First-principles data

MgRu5Ga6 (space group Immm); r²SCAN; CIELAB lightness L* 76; colour parameter a* 1; b* 5; C* (CIELAB color) 6
tetragonal IrNbTa₂ (space group P4₂/mmc, #131); r²SCAN; CIELAB lightness L* 83; colour parameter a* 0.00; b* -2; C* (CIELAB color) 2